{"compound": "N on O's site in amorphous In-Ga-Zn oxide (In:Ga:Zn = 3:1:2)", "system": "at an O site originally bonded to Ga at 1.85 Å, Zn at 2.02 Å, Zn at 2.05 Å, In at 2.11 Å, Fermi level at the conduction band minimum, against ½N2 and ½O2", "method": "r2SCAN meta-GGA", "remark": "a learned potential made the glass; not checked against measurements, and a related check on crystals missed; one site in one model; includes a lasting rearrangement of the glass", "defect formation energy E^f[X^q] for q = +1 [eV]": 4.86}
{"compound": "CH adsorbed on Si-terminated tetragonal WSi2(112)", "method": "optB88-vdW//rev-vdW-DF2", "remark": "the same calculation in rev-vdW-DF2 missed its lab check; the surface itself rearranges", "formation energy referenced to gas-phase CH₄ and H₂ [eV]": 0.75}
{"compound": "CH₂ on Si-terminated tetragonal MoSi₂(112)", "method": "optB88-vdW//rev-vdW-DF2", "remark": "the same calculation in rev-vdW-DF2 missed its lab check", "formation energy referenced to gas-phase CH₄ and H₂ [eV]": 0.58}
{"compound": "Cu(111) with adsorbed CH₃NC(CH₃)NCH", "method": "rev-vdW-DF2", "remark": "this method missed its lab check", "ΔEf (vs. CH₄(g), NH₃(g), H₂(g)) [eV]": 5.35}
{"compound": "interstitial O near the interface of amorphous SiO₂ on amorphous InGaZnO₄ (model 2)", "system": "1.1 Å into the amorphous InGaZnO4 from interface 2, bonded to 2 In + 1 Zn at charge +2, bonded to 2 In + 1 Zn at charge -2, Fermi level at the VBM of amorphous InGaZnO4, against O2 molecules", "method": "HSE06 hybrid DFT", "remark": "one site in one model; not converged with the cell's size; not checked against measurements", "E^f (q = -1) [eV]": 2.77, "E^f (q = -2) [eV]": 4.25}
{"compound": "Ru(101̄5) with adsorbed CH₃C(CH)CHC(CH)CH₃", "method": "r2SCAN+rVV10//rev-vdW-DF2", "remark": "the same calculation in rev-vdW-DF2 missed its lab check", "formation energy referenced to gas-phase CH₄ and H₂ [eV]": 4.96}
{"compound": "SiN adsorbed on Si-terminated Mo3Si(110)", "method": "r2SCAN+rVV10//rev-vdW-DF2", "remark": "the same calculation in rev-vdW-DF2 missed its lab check", "ΔEf (vs. NH₃(g), SiH₄(g), H₂(g)) [eV]": -0.30}
{"compound": "AlClF on Al-terminated Al₃Ti(110)", "method": "RPBE//rev-vdW-DF2", "remark": "the same calculation in rev-vdW-DF2 missed its lab check", "formation energy ΔEf with respect to solid aluminum and gaseous HCl, HF and H₂ [eV]": -3.14}
{"compound": "Ir(CO) adsorbed on Ir(211)", "method": "RPBE//rev-vdW-DF2", "remark": "the same calculation in rev-vdW-DF2 missed its lab check", "formation energy ΔEf with respect to solid iridium and gaseous CH₄, H₂O and H₂ [eV]": 1.05}
{"compound": "N occupying the oxygen site in a-Ga₂O₃", "system": "at an O site with original Ga–O bond lengths of 1.86, 1.86 and 1.91 Å, EF at the CBM, referenced to ½N₂ and ½O₂", "method": "HSE06 hybrid DFT", "remark": "a learned potential made the glass; not checked against measurements, and a related check on crystals missed; one site in one model; includes a lasting rearrangement of the glass", "defect formation energy E^f[X^q] for q = +1 [eV]": 5.51}
{"compound": "interstitial H near the GeO₂/Ge(001) interface", "system": "2.4 Å into the amorphous GeO2 from interface 1, bonded to 1 O at charge +1, bonded to 1 O at charge -1, Fermi level at the VBM of Ge, against H2 molecules", "method": "HISS", "remark": "one site in one model; the H stays a proton, with its electrons on the stack's own atoms; not checked against measurements", "E^f (q = 0) [eV]": -0.27, "E^f (q = -1) [eV]": -0.01}
{"compound": "CH2CH adsorbed on Si-terminated NbSi2(10-12)", "method": "optB88-vdW//rev-vdW-DF2", "remark": "the same calculation in rev-vdW-DF2 missed its lab check", "formation energy referenced to gas-phase CH₄ and H₂ [eV]": 1.52}
{"compound": "Rh(C₂H₄)₂ on Si-terminated MnP-type RhSi(011), axes b < a < c", "method": "RPBE//rev-vdW-DF2", "remark": "the same calculation in rev-vdW-DF2 missed its lab check", "formation energy E_f with respect to solid rhodium and gaseous CH₄ and H₂ [eV]": 4.05}
{"compound": "(O₂)_i in a-InZnO (In:Zn = 1:5)", "system": "at a site beside a void where it rests at charge 0 as a triplet O2 molecule, with O bonded to Zn at 2.35 Å, Zn at 2.46 Å, and O bonded to Zn at 2.43 Å, Fermi level at the conduction band minimum, against O2 gas", "method": "HSE06 (relaxed in HSE06)", "remark": "a learned potential made the glass; not checked against measurements, and a related check on crystals missed; without dispersion; one site in one model", "defect formation energy E^f[X^q] for q = 0 [eV]": 1.95, "defect formation energy E^f[X^q] for q = -1 [eV]": 1.21, "defect formation energy E^f[X^q] for q = -2 [eV]": 0.64}
{"compound": "F interstitial in 3:1:1 (In:Ga:Zn) amorphous In-Ga-Zn oxide", "system": "fluoride site in the -1 state, F bound to 3 In (2.23, 2.35, 2.53 Å), EF at the CB edge, vs. ½F₂", "method": "HISS", "remark": "a learned potential made the glass; not checked against measurements; one site in one model", "defect formation energy E^f[X^q] for q = -1 [eV]": -3.64}
{"compound": "F occupying the oxygen site in a-InGaZnO₄", "system": "for EF at the conduction band minimum and ½F₂ and ½O₂ reservoirs, at the oxygen site formerly bound to gallium at 1.84 and 1.88 Å and zinc at 2.03 Å", "method": "HSE06 hybrid DFT", "remark": "a learned potential made the glass; not checked against measurements; one site in one model; in a larger cell the conduction band may take its electrons; includes a lasting rearrangement of the glass", "defect formation energy E^f[X^q] for q = -1 [eV]": 1.72}
{"compound": "oxygen vacancy (V_O) close to the interface between amorphous Al₂O₃ and amorphous InGaZn₄O₇", "system": "at a depth of 1.9 Å in amorphous Al₂O₃ from interface 1, 4-fold coordinated by Al, EF = E_VBM of a-InGaZn₄O₇, relative to molecular O₂", "method": "r2SCAN meta-GGA", "remark": "one site in one model; not converged with the cell's size; a lower structure may be missing; not checked against measurements", "E^f (q = +2) [eV]": 0.12}
{"compound": "CHC on O-precovered Rh(111) (6.0 O/nm²)", "system": "1.01 nm² of surface per periodic cell", "method": "RPBE//rev-vdW-DF2", "remark": "the same calculation in rev-vdW-DF2 missed its lab check on clean surfaces", "formation energy referenced to gas-phase CH₄ and H₂ [eV]": 4.11, "E_ads − E_ads(clean surface), positive if weaker [eV]": 0.90}
{"compound": "Mo(321) with adsorbed Al(CH₃)₃F", "method": "rev-vdW-DF2", "remark": "this method missed its lab check; a bond is so stretched that an adsorbate may be little more than its pieces", "formation energy ΔEf with respect to solid aluminum and gaseous CH₄, HF and H₂ [eV]": -1.58}
{"compound": "cyclo[C(CCH2)CCHCHCH] adsorbed on Si-terminated NiSi2(111)", "method": "rev-vdW-DF2", "remark": "this method missed its lab check", "formation energy referenced to gas-phase CH₄ and H₂ [eV]": 8.44}
{"compound": "Co(iPr-amd) adsorbed on Si-terminated CoSi2(111)", "system": "iPr-amd: N,N'-diisopropylacetamidinate", "method": "r2SCAN+rVV10//rev-vdW-DF2", "remark": "the same calculation in rev-vdW-DF2 missed its lab check", "formation energy ΔEf with respect to solid cobalt and gaseous CH₄, NH₃ and H₂ [eV]": 5.67}
{"compound": "Rh(CH3)F5 adsorbed on Al/Rh-terminated RhAl(110)", "method": "RPBE//rev-vdW-DF2", "remark": "the same calculation in rev-vdW-DF2 missed its lab check; some starts fell apart, so it may be short-lived", "formation energy ΔEf with respect to solid rhodium and gaseous CH₄, HF and H₂ [eV]": 2.29}
{"compound": "V_O defect in amorphous In-Ga oxide, In/Ga = 2/1", "system": "O site with 2 In + 2 Ga neighbours, averaged over 3 sites, EF = CBM, ½O₂ reference", "method": "HSE06 hybrid DFT", "remark": "a learned potential made the glass; not checked against measurements; some of its traps are shallow in r2SCAN, and may ionise in a larger cell", "defect formation energy E^f[X^q] for q = 0 [eV]": 3.96}
{"compound": "oxygen vacancy (V_O) close to the interface between amorphous Al₂O₃ and amorphous In₃GaZn₂O₈", "system": "a-Al₂O₃ side, 0.4 Å from interface 2, local coordination 2 Al + 2 Zn, Fermi level at the valence band maximum of a-In₃GaZn₂O₈, O₂ molecule reference", "method": "HISS", "remark": "one site in one model; a lower structure may be missing; not checked against measurements", "E^f (q = +2) [eV]": -2.18}